PrBi2O4I (P4/mmm), neutral Bi-on-I antisite, 32-atom cell, from the pure elements; MS0 (remark: doubtful: it includes the strain energy of another functional's geometry); defect formation energy 2.92 eV
trigonal manganese gallium sulfide Mn₂Ga₂S₅ (P3̄m1), neutral V_Ga center, 36-atom cell, from the pure elements; rVV10 (remark: not the ground state); defect formation energy 1.35 eV
CaFeB (P4/nmm), neutral Ca interstitial, 24-atom cell, from the pure elements; r2SCAN; defect formation energy 3.13 eV
Mn2Zn5Ga (Pbam), neutral H interstitial, 32-atom cell, from the pure elements; r2SCAN+rVV10; defect formation energy 0.65 eV